Computed values

SrPtO3 (space group P6_3mc) by TPSS => calculated bandgap 2.06 eV
ordered Ta0.25Nb0.75As0.5P0.5 (space group Cm), (001) plane strained biaxially by -2.4% by r²SCAN => longest Nb–X distance (X = first-shell neighbor) 2.640 Å, strain perpendicular to the (001) plane 2.152 %